Within DFT (r2SCAN), Pd at the Cu(111)/Al-terminated wurtzite AlN(0001) coincidence interface (most stable site, one solute atom per 0.72 nm², matched at 13:9 surface cells, rotated by 13.9°, AlN strained by -2.2% and -2.2%) (remark: an idealized interface, with no sites tried inside the AlN) is found to have a shortest Pd-Cu distance from the solute of 2.56 Å, a shortest Pd-Al distance from the solute of 2.65 Å, a shortest Pd-N distance from the solute of 3.19 Å, a Bader charge of the Pd solute of -0.91 e and a Voronoi volume of the Pd solute of 13.3 Å³.